[GGA-PBEsol] InGa4As5 in I-4m2, neutral As vacancy (V_As) (site 2 of 3), 30-atom supercell, elemental reference states: formation energy = 3.05 eV
[GGA-PBEsol] BiRhO3 in Pnma, (001) surface, 8.0 Å film: ionization potential = 4.13 eV
[LDA] Rh3Sn in P63/mmc: density of states within about 0.2 eV of the Fermi level = 0.848 states/eV per atom
[r²SCAN] SrSn3 in R-3m (remark: doubtful: the cells may differ in a second way, such as a distortion that only some of them made, so their differences needn't come from the stated change): density of states within about 0.4 eV of the Fermi level = 0.386 states/eV per atom
[WC] ZrS in P4/nmm: density of states within about 0.4 eV of the Fermi level = 0.609 states/eV per atom
[r2SCAN+D3(BJ)] In2Ga3Sb5 in F222, substitutional Hg on the Ga site (Hg_Ga) (site 2 of 2), 1 of 9 replaced: theoretical gap between filled and empty levels = 0.000 eV
[HISS] Ta4V3Rh in P4/mmm, substitutional Mo on the Ta site (Mo_Ta), 1 of 16 replaced: density of states within about 0.4 eV of the Fermi level = 0.756 states/eV per atom
[r2SCAN+SOC] Ti7Bi in I4/mmm, neutral Ti vacancy (next to 2 Bi and 10 Ti), 32-atom cell, Bi-rich (remark: doubtful: it includes the strain energy of another functional's geometry): formation energy = 1.80 eV
[N12] Rh14CuAl in P4/mmm, neutral Cu on the Rh site (Cu_Rh) (site 2 of 5), 32-atom supercell, elemental reference states (remark: doubtful: it includes the strain energy of another functional's geometry): formation energy = 0.49 eV
[GGA-PBEsol] Y3In4 in R-3, neutral B interstitial, 28-atom cell: density of states within about 0.4 eV of the Fermi level = 0.614 states/eV per atom
[r²SCAN] ScNb2O6 in P21/c: theoretical band gap = 0.00 eV
[HSE] Y6NiBr10 in P-1: formation energy = -1.82 eV per atom
[LDA] K2TlPO4 in Imm2, (100) surface, 8.5 Å film: electron affinity = 3.14 eV
[vdW-DF-cx] 4Hc-TaSe2: density of states within about 0.4 eV of the Fermi level = 0.673 states/eV per atom
[r²SCAN] Y5ScGa2O2 in Amm2: density of states within about 0.4 eV of the Fermi level = 0.664 states/eV per atom, shear modulus (Hill average) = 53.22 GPa, Young's modulus (Hill average) = 132.2 GPa, energy of mixing from Y3GaO and Sc3GaO in the Cmcm structure = 8.938 meV/atom, Poisson's ratio (Hill average) = 0.242, longitudinal speed of sound in a polycrystal = 5.395 km/s
[HSE12s+SOC] PtZnIn in F-43m, (110) surface, thickness t = 6.5 Å (remark: doubtful: it includes the strain energy of another functional's geometry): surface energy = 0.98 J/m²
[HSE] Ru2RhAl3 in P4/mmm, (110) surface, thickness t = 8.4 Å: work function = 4.74 eV
[MACE-MPA-0+D3(BJ) (machine-learned potential)] Ba2ScBiO6 in R-3, neutral O vacancy (V_O), 30-atom supercell, elemental reference states: formation energy = 2.31 eV
[GGA-PBEsol] CaNiSi2 in C2/c, substitutional Pb on the Si site (Pb_Si) (4-fold site), 1 of 16 replaced: substitution energy = 1.95 eV
[EV93] CsSrBiBr6 in P312, neutral Br vacancy (V_Br), cell size N_atoms = 27: net spin moment of the cell = 1.001 μB, largest spin moment on one atom = 0.431 μB
[DSH] Li5NBr2 in Immm, neutral Br interstitial (Br_i), cell size N_atoms = 40: theoretical gap between filled and empty levels = 3.575 eV, net spin moment of the cell = 1 μB, largest spin moment on one atom = 0.607 μB
[GGA-PBEsol] CsCuBi2S4 in P21/m, substitutional Te on the S site (Te_S) (next to 4 Bi), 1 of 16 replaced: substitution energy = 0.60 eV
[AK13] FeB2O4 in C2/c, substitutional Cu on the Fe site (Cu_Fe), 1 of 4 replaced (remark: not the ground state): net spin moment of the cell = 13 μB, largest spin moment on one atom = 3.798 μB
[r2SCAN+SOC] Cs3RbF8 in Immm: formation energy = -1.86 eV per atom
[HISS] CdHg3Se4 in Pmn21, Te substituting for Se (site 1 of 3), 1 in 16: theoretical widest gap near the Fermi level = 0.612 eV, theoretical gap between filled and empty levels = 0.612 eV
[HSE] rhombohedral LaGaO3 in R-3c, substitutional Ta on the La site (Ta_La), 1 of 8 replaced: theoretical widest gap near the Fermi level = 3.866 eV, theoretical gap between filled and empty levels = 1.144 eV, net spin moment of the cell = 2 μB, largest spin moment on one atom = 1.380 μB [expt.: undoped LaGaO3 (orthorhombic perovskite, Pnma): band gap 4.4 eV]
[r²SCAN] CaYPt2 in P4/mmm, neutral Y on the Pt site (Y_Pt), cell size N_atoms = 32: density of states within about 0.4 eV of the Fermi level = 0.472 states/eV per atom
[GGA-PBEsol] Hf4C2AsTe in P-6m2, substitutional Ti on the Hf site (Ti_Hf) (site 1 of 2), 1 of 16 replaced: substitution energy = 0.29 eV
[GGA-PBEsol] CsLiMoO4 in P63 (remark: doubtful): hole mass (harmonic mean over directions) = 6.289 m_e
[r2SCAN+rVV10] Zr2MoCu in Fm-3m, neutral Mo vacancy (V_Mo), 32-atom supercell, elemental reference states: formation energy = 0.64 eV
[r²SCAN] Cd5Zn3S3Se5 in P3m1: formation energy = -0.77 eV per atom
[r²SCAN] CsNaSb in I4/mmm, (100) surface, 10.9 Å film: mean distance to the nearest neighbour = 3.286 Å, distance between the film's outermost nuclei = 9.710 Å, shortest distance between two atoms = 2.855 Å